Calculated properties

Formula & Symmetry & Case & Method & Remark & E$_{surf}$ [J m-2] & lab value \\
\hline
wurtzite indium phosphide(10-10) surface & P6$_3$mc & 10.9 Å film & MACE-MPA-0 (machine-learned potential) & - & 0.52 & InP (F-43m): surface energy = 0.86 J/m² (single crystal, (110) face, indentation bend fracture) \\
hcp La & P63/mmc & (0001) surface, 9.1 Å film & r²SCAN+D3(BJ) & doubtful: it includes the strain energy of another functional's geometry & 0.93 & - \\
hexagonal Li3P & P63/mmc & (11-20) surface, 4.2 Å film & DFT-r2SCAN & doubtful: it includes the strain energy of another functional's geometry & 0.63 & - \\
titanium nitride (TiN) & - & (001) surface plane, 18.8 Å film & DFT (LDA) & - & 1.65 & - \\
α-quartz GeO2 & P3121 & (0001) surface, 9.5 Å film & DFT-PBE & doubtful: it includes the strain energy of another functional's geometry & 0.68 & - \\
alpha-potassium bifluoride(100) surface & I4/mcm & 10.9 Å film & DFT-PBE & doubtful: it includes the strain energy of another functional's geometry & 0.27 & - \\
CoAl$_6$(010) surface & Immm & 7.5 Å film & MEAM (force field) & - & 1.07 & - \\
HfTiN2 & P4/nmm & (100) surface, 9.4 Å film & DFT-PBE & - & 2.49 & - \\